RPBE//rev-vdW-DF2 run on IrCl(CO)2* → IrCl(CO)* + CO* on Si-terminated IrSi(011) (b < a < c) (remark: this method puts whole depositions too far uphill) finished: reaction energy (each species adsorbed separately) = 0.40 eV
rev-vdW-DF2//r2SCAN+rVV10 run on W(110) whose terrace holds 8.0 O atoms per nm², etch step *WO2 + *O → WO3(g) (the W is an adatom, and takes O from the terrace), 1.13 nm² surface cell (remark: not checked against measurements) finished: reaction energy (to the separated products) = 5.31 eV, reaction energy (to the adsorbed products, before desorption) = 0.15 eV, desorption energy of the gaseous product = 5.16 eV, reaction energy (to the adsorbed product in its lowest form found) = 0.00 eV, desorption energy of the gaseous product (from its lowest adsorbed form found) = 5.30 eV
ωB97M-V//r2SCAN+rVV10 run on amorphous HfO2 film surface with an areal OH density of 6.7/nm², reaction [C2H5S]* + HfCl4 → Cl* + [C2H5S]HfCl3 at a full inhibitor layer of ethanethiol (bound by EtSH + OH* → C2H5S* + H2O; 3.3 per nm²), less one molecule per cell,, 1.19 nm² supercell (remark: not checked against measurements; in the adsorbed product the ligand only bridges to the surface; one patch of a glass that a learned potential made) finished: reaction energy (from the separated reactants to the adsorbed products) = -1.67 eV
rev-vdW-DF2 run on loss of one I atom from adsorbed WO2I2 to the surface, forming WO2I* and I*, on Si-terminated WSi2(112) in the tetragonal phase (remark: this method puts whole depositions too far uphill; the surface itself rearranges) finished: reaction energy (each species adsorbed separately) = -0.98 eV
r2SCAN+rVV10 run on clean Ru(0001), reaction Ru(tmm)(CO)3 → C7H5O3Ru* + H* (by C-H scission; Ru(tmm)(CO)3 = tricarbonyl(trimethylenemethane)ruthenium), 1.01 nm² supercell (remark: not checked against measurements) finished: reaction energy (from the separated reactants to the adsorbed products) = -4.23 eV
rev-vdW-DF2 run on AlH2I* → AlHI* + H* on the Al-terminated θ-CuAl2(001) surface (remark: this method puts whole depositions too far uphill) finished: reaction energy (each species adsorbed separately) = 0.17 eV
rev-vdW-DF2 run on ScCl3* + Al* → ScCl2* + AlCl* on the Al/Sc-terminated Al3Sc(111) surface (remark: this method puts whole depositions too far uphill) finished: reaction energy (each species adsorbed separately) = 0.73 eV
r2SCAN+rVV10//rev-vdW-DF2 run on breakdown of CH3C already adsorbed on molybdenum (110) into CH3* and adsorbed C (remark: not checked against measurements) finished: reaction energy (each species adsorbed separately) = -0.16 eV